First-principles data

r2SCAN+rVV10 predicts that tetragonal (P42/nmc) ZrO2 (clamped to the polar phase's (011) plane at +2% biaxial strain, in its own lowest orientation) has an average dynamical charge of Zr, Born (transverse) of 5.38 e and an average dynamical charge of O, Born (transverse) of -2.69 e. r2SCAN+rVV10 predicts that undoped tetragonal ZrO2 (P42/nmc) with charge-uncompensated vacancies on 3.12% of O sites (in-plane lattice fixed to that of the (111)-oriented polar phase under -2% biaxial strain, own lowest-energy orientation, Zr32O62 supercell) has an average dynamical charge of Zr, Born (transverse) of 5.32 e and an average dynamical charge of O, Born (transverse) of -2.75 e. r2SCAN+rVV10 gives tetragonal (P42/nmc) HfO2 with Zr on 25% of the cation sites, the dopants occupying adjacent cation planes in turn, normal to the b axis of the polar phase (fully relaxed Hf24Zr8O64 supercell) an average dynamical charge of Zr, Born (transverse) of 5.36 e, an average dynamical charge of Hf, Born (transverse) of 5.30 e and an average dynamical charge of O, Born (transverse) of -2.66 e. r2SCAN+rVV10 predicts that undoped tetragonal ZrO2 (P42/nmc) with charge-uncompensated vacancies on 1.56% of O sites (in-plane lattice fixed to that of the (111)-oriented polar phase under +2% biaxial strain, own lowest-energy orientation, Zr32O63 supercell) has an average dynamical charge of Zr, Born (transverse) of 5.36 e and an average dynamical charge of O, Born (transverse) of -2.72 e.